DFT results

| formula | symmetry | method | volume [Å³ per atom] |
|---|---|---|---|
| GaLuO3 | P63/mmc | r²SCAN+rVV10 | 12.8 |